r2SCAN+U run on Sr2Mn2O5 [P4/mmm] finished: E_form = -2.54 eV per atom
r2SCAN+rVV10 run on C18H34MgN4O14 [P-1] finished: E_form = -0.66 eV per atom
DFT (r2SCAN) run on lithium silver platinum chloride LiAgPtCl6 [P-31c] finished: E_form = -0.98 eV per atom
DFT (r2SCAN) run on vanadium tungsten aluminum carbide V3WAl2C2 [P3m1] finished: E_form = -0.46 eV per atom
DFT (r2SCAN) run on Cu-Ag-Au compound Cu2Ag2Au5 [C2/m] finished: E_form = -0.02 eV per atom
DFT (r2SCAN) run on Ca4NiPt [C2/c] finished: E_form = -0.40 eV per atom
DFT (r2SCAN) run on Mg-Zr compound Mg7Zr [Fm-3m] finished: E_form = 0.05 eV per atom
DFT (r2SCAN) run on Na2CeSbS4 [P2/m] finished: E_form = -1.42 eV per atom
DFT (r2SCAN) run on Hf4FeSi [P4/mcc] finished: E_form = -0.38 eV per atom
r2SCAN+rVV10 run on C7H7BrO2 [P21] finished: E_form = -0.21 eV per atom
r2SCAN+rVV10 run on nickel platinum telluride Ni2PtTe6 [C2/m] finished: E_form = -0.30 eV per atom
DFT (r2SCAN) run on AlCu2InPd2Ti2 [P-4m2] finished: E_form = -0.49 eV per atom
r2SCAN+rVV10 run on Ge2La6SnTe3 [C2/m] finished: E_form = -1.46 eV per atom
r2SCAN+rVV10 run on Ca-Rh-Pd compound Ca6RhPd [C2/m] finished: E_form = -0.27 eV per atom
DFT (r2SCAN) run on FeGeOTe [P4/nmm] finished: E_form = -0.54 eV per atom
DFT (r2SCAN) run on Sc-Ni-Zn compound Sc3NiZn2 [Cmmm] finished: E_form = -0.42 eV per atom
DFT (r2SCAN) run on Sc-Pt-Au compound Sc3Pt2Au [P4/mmm] finished: E_form = -1.16 eV per atom
r2SCAN+rVV10 run on Br6Fr2Se [Fm-3m] finished: E_form = -1.08 eV per atom
DFT (r2SCAN) run on Zr-Ag-In compound Zr4AgIn [Cmmm] finished: E_form = -0.17 eV per atom
DFT (r2SCAN) run on manganese cobalt silicide Mn3Co3Si2 [R3m] finished: E_form = -0.41 eV per atom
DFT (r2SCAN) run on SrMgCu10 [Pmmm] finished: E_form = -0.03 eV per atom
DFT (r2SCAN) run on FrTl5F6 [C2/m] finished: E_form = -1.98 eV per atom
DFT (r2SCAN) run on Ru2HfSi [Cmcm] finished: E_form = -0.76 eV per atom
r2SCAN+rVV10 run on ordered RbI0.2Cl0.8 [C2/m] finished: E_form = -2.15 eV per atom
DFT (r2SCAN) run on lithium silver indium fluoride LiAgInF6 [P42nm] finished: E_form = -2.36 eV per atom
DFT (r2SCAN) run on Sc-Ir-Cu compound Sc4Ir2Cu3 [P-3m1] finished: E_form = -0.58 eV per atom
r2SCAN+rVV10 run on Rb2SrCaBr6 [P21/c] finished: E_form = -2.23 eV per atom
r2SCAN+rVV10 run on TiSnO3 [I4/m] finished: E_form = -2.56 eV per atom
DFT (r2SCAN) run on La-Ni-Ga compound La2Ni9Ga [Cmmm] finished: E_form = -0.32 eV per atom
DFT (r2SCAN) run on Mg-Rh-Ag compound Mg4RhAg3 [P4/mmm] finished: E_form = -0.29 eV per atom
DFT (r2SCAN) run on BaZnF4 [Pnma] finished: E_form = -3.40 eV per atom
DFT (r2SCAN) run on La-Ni-Ir-Al compound LaNiIrAl5 [Imm2] finished: E_form = -0.75 eV per atom